- O penetration into Cu(100), 3 O adatoms per cell (5.1 per nm²), the least tightly bound one going from its lowest-energy absorbed state up to 2.15 Å deep to the lowest-energy one 2.15–4.3 Å deep, the rest staying on the surface: RPBE on rescaled rev-vdW-DF2 geometries (remark: not checked against measurements; not the effective barrier, as the route passes a lower minimum that would trap the atom) energy of the saddle point relative to the starting site (without zero-point energy) 0.76 eV